First-principles data

RbKAl2Cl8 (Cmmm) by r²SCAN+rVV10 -> formation energy per atom -1.9 eV atom⁻¹
SbPbS₂ (#194) by AM05 -> formation energy per atom -0.1 eV atom⁻¹
SbInSe2Te (R3m) by DFT-LDA -> formation energy per atom -0.3 eV atom⁻¹
MgZnO₂ (#31) by r²SCAN+rVV10 -> formation energy per atom -2.3 eV atom⁻¹
In₃As₂Sb (#8) by DFT (r2SCAN) -> formation energy per atom -0.3 eV atom⁻¹
Sc₂In₂YN₅ (#160) by DFT (PBEsol) -> formation energy per atom -1.1 eV atom⁻¹
MnCoSi₂O₆ (#15) by PBE+U -> formation energy per atom -2.6 eV atom⁻¹
PbCdSe₂ (#160) by rSCAN (remark: doubtful: it includes the strain energy of another functional's geometry) -> formation energy per atom -0.5 eV atom⁻¹
Ta2MoRu3Si3 (Amm2) by BLYP -> formation energy per atom -0.4 eV atom⁻¹
Pb₄C₃Ge (#38) by DFT-LDA (remark: doubtful: it includes the strain energy of another functional's geometry) -> formation energy per atom 1.3 eV atom⁻¹
SnSiGe₂ (#160) by PET-OMat-S (machine-learned potential) -> formation energy per atom 0.1 eV atom⁻¹
TiSnSe4 (P3m1), P3m1 order with 50% unlike pairs by DFT-LDA (remark: doubtful: it includes the strain energy of another functional's geometry) -> formation energy per atom -0.6 eV atom⁻¹
Hf₂ZrSiO₈ (#160) by DFT (r2SCAN) -> formation energy per atom -3.2 eV atom⁻¹
NaBaCo₂F₇ (#74) by PBE+U -> formation energy per atom -3.0 eV atom⁻¹
WSSe (#160) by optB88-vdW -> formation energy per atom -0.8 eV atom⁻¹
La5Os3CoO16 (P-1) by PBE+U -> formation energy per atom -2.7 eV atom⁻¹
BaPd₂P₂ (#123) by PET-OMat-S (machine-learned potential) -> formation energy per atom -0.8 eV atom⁻¹
Sn₆C₅ (#12) by DFT (PBE) (remark: doubtful: it includes the strain energy of another functional's geometry) -> formation energy per atom 1.3 eV atom⁻¹
Y6AlN7 (C2/m) by r²SCAN+SOC (remark: doubtful: it includes the strain energy of another functional's geometry) -> formation energy per atom -1.7 eV atom⁻¹
In₂GaAs₃ (#44) by DFT-LDA (remark: doubtful: it includes the strain energy of another functional's geometry) -> formation energy per atom -0.2 eV atom⁻¹
ScNbSn4 (I422) by DFT (PBEsol) -> formation energy per atom -0.2 eV atom⁻¹
Mo2Co3Pt3 (Pmmm) by RPBE (remark: doubtful: it includes the strain energy of another functional's geometry) -> formation energy per atom 0.0 eV atom⁻¹
Hf₃Mo₃C₂N₄ (#156) by DFT (r2SCAN) -> formation energy per atom -0.8 eV atom⁻¹
Zn₆STe₅ (#8) by PET-OMat-S (machine-learned potential) -> formation energy per atom -0.5 eV atom⁻¹